Calculated properties

At the PBEsol level, tetragonal CuInPdZr (P4$_2$/mmc) (remark: doubtful) shows a relative energy vs. F$\bar{4}$3m ordering of 16.07 meV/atom.
According to r2SCAN, tetragonal AuCaGaLa (P4/nmm) (remark: doubtful) has a relative energy vs. F$\bar{4}$3m ordering of 42.79 meV/atom.
According to PBEsol, tetragonal CoFeGaV (P4/nmm) (remark: doubtful) has a relative energy vs. F$\bar{4}$3m ordering of -20.91 meV/atom.
At the mBEEF level, NaBaCdSb (P-43m) (remark: doubtful: it includes the strain energy of another functional's geometry) shows a relative energy vs. F$\bar{4}$3m ordering of 96.36 meV/atom.
According to HSE06, cubic AsAuZn (P$\bar{4}$3m) (remark: doubtful: it includes the strain energy of another functional's geometry) has a relative energy vs. F$\bar{4}$3m ordering of 65.43 meV/atom.
At the HSE03 level, tetragonal CoFeGaRu (P$\bar{4}$2m) (remark: doubtful: it includes the strain energy of another functional's geometry) shows a relative energy vs. F$\bar{4}$3m ordering of -20.50 meV/atom.
At the SCAN level, tetragonal GeLiPdSc (P4/nmm) (remark: doubtful: it includes the strain energy of another functional's geometry) shows a relative energy vs. F$\bar{4}$3m ordering of 279.3 meV/atom.
According to MACE-MPA-0 (machine-learned potential), orthorhombic O$_4$SiSn (Pmma) has a relative energy vs. F$\bar{4}$3m ordering of 13.18 meV/atom.